Computed values

formula	symmetry	case	method	density [g/cm³]	average nearest-neighbor distance [Å]	unit-cell parameter a [Å]	b-axis length [Å]	unit-cell parameter c [Å]	β (conventional cell) [deg]
In<sub>2</sub>Ga<sub>2</sub>Sb<sub>3</sub>As	Pm	2 + 2 superlattice	PBE	5.318	2.680	7.695	4.470	14.69	90.06